First-principles data

| formula | space group | case | functional | remark | defect formation energy [eV] | experimental value |
|---|---|---|---|---|---|---|
| Pb₂TiSnO₆ | Amm2 | neutral O vacancy defect (Vac(O)) (site 4 of 5), 30-atom supercell, referenced to the pure elements | MACE-MPA-0+D3(BJ) (machine-learned potential) | - | 3.8 | - |
| BaSr2Ti3O9 | P-3m1 | neutral Sr vacancy, 30-atom cell, from the pure elements | PBE | doubtful: it includes the strain energy of another functional's geometry | 8.4 | - |
| Sn₅C₄Ge | Cm | neutral C vacancy defect (Vac(C)) (site 4 of 4), 30-atom supercell, referenced to the pure elements | LDA | doubtful: it includes the strain energy of another functional's geometry | -0.4 | - |
| Ga₄Te₂SeS | P3m1 | neutral native Ga interstitial (Gaᵢ), 32-atom supercell, referenced to the pure elements | PBE+D3(BJ) | doubtful | 1.2 | - |
| Zr₂S₃Se | P3̄m1 | neutral S vacancy defect (Vac(S)) (site 2 of 3), 36-atom supercell, referenced to the pure elements | PBE | doubtful: it includes the strain energy of another functional's geometry | 3.2 | - |
| In₃P₂As | P3m1 | neutral As on the In site (As(In)) (next to 3 As and 1 P), 24-atom supercell, referenced to the pure elements | PET-OMat-S (machine-learned potential) | - | 1.4 | - |
| w-boron nitride | P6₃mc | neutral H in an interstitial position (Hᵢ), 36-atom supercell, B-rich conditions | PBEsol | - | 5.3 | - |
| InAl₄P₃As₂ | R3m | neutral Al vacancy defect (Vac(Al)) (site 1 of 4), 40-atom supercell, referenced to the pure elements | PBE | doubtful | 3.9 | - |
| GeSi2N4 | Pm | neutral N vacancy (site 1 of 8), 28-atom cell, from the pure elements | WC | doubtful: it includes the strain energy of another functional's geometry | 4.2 | - |
| TaW₂MoS₈ | P3m1 | neutral native Ta interstitial (Taᵢ), 36-atom supercell, referenced to the pure elements | PET-OMat-S (machine-learned potential) | doubtful: it includes the strain energy of another functional's geometry | 2.2 | - |
| ScGaYAlN₄ | Pm | neutral Y on the Sc site (Y(Sc)), 32-atom supercell, referenced to the pure elements | r2SCAN+D3(BJ)-ATM | doubtful: it includes the strain energy of another functional's geometry | 0.4 | - |
| Pb₄C₃Ge | P4̄m2 | neutral C vacancy defect (Vac(C)) (site 1 of 2), 32-atom supercell, referenced to the pure elements | PBE | doubtful: it includes the strain energy of another functional's geometry | -3.3 | - |
| Cd₄MnS₅ | Cm | neutral Cd vacancy defect (Vac(Cd)) (site 4 of 4), 30-atom supercell, referenced to the pure elements | MACE-MPA-0+D3(BJ) (machine-learned potential) | - | 2.9 | - |
| SnGeO₄ | P2/c | neutral H in an interstitial position (Hᵢ), 24-atom supercell, referenced to the pure elements | PBEsol | - | 1.1 | - |
| magnesium ferrite (MgFe₂O₄) | I4₁/amd | neutral Fe on the Mg site (Fe(Mg)), 28-atom supercell, referenced to the pure elements | PBEsol | - | 2.9 | - |
| 2H-silicon carbide | - | neutral Li in an interstitial position (Liᵢ), +1.5% biaxial (0001) strain, 36-atom supercell, C-rich conditions | SevenNet-0 (machine-learned potential) | - | 1.0 | - |
| InAlPAs | P3m1 | neutral Al vacancy defect (Vac(Al)), 36-atom supercell, referenced to the pure elements | PBE | doubtful | 3.6 | - |
| GeSiCSn | P3m1 | neutral Sn vacancy defect (Vac(Sn)), 36-atom supercell, referenced to the pure elements | AM05 | doubtful: it includes the strain energy of another functional's geometry | 3.2 | - |
| CoNiSi₄ | P4/mmm | neutral H in an interstitial position (Hᵢ), 24-atom supercell, referenced to the pure elements | LDA | doubtful: it includes the strain energy of another functional's geometry | 0.7 | - |
| Hf₂Ti₄C₃N₃ | P1 | neutral H in an interstitial position (Hᵢ), 24-atom supercell, referenced to the pure elements | r2SCAN | - | 1.5 | - |
| trigonal tellurium | - | neutral monovacancy (Vac(Te)), 27-atom supercell, referenced to the pure elements | PBE+D4 | doubtful: it includes the strain energy of another functional's geometry | 0.8 | Te (P3121): vacancy formation energy = 0.8 eV (single crystal, approximate, from quenched-in acceptor concentration attributed to vacancies, quenching) |
| H₂MnO₂ | - | neutral Mn vacancy defect (Vac(Mn)) in a sheet, 35-atom supercell, referenced to the pure elements | PBEsol | not the ground state | -0.6 | - |
| SnSi5 | P-3m1 | neutral Si vacancy (site 1 of 5), 36-atom cell, Si-rich | PBEsol | - | 3.0 | - |
| InAlO₃ | R3c | neutral In vacancy defect (Vac(In)), 40-atom supercell, referenced to the pure elements | MACE-MPA-0 (machine-learned potential) | - | 6.7 | - |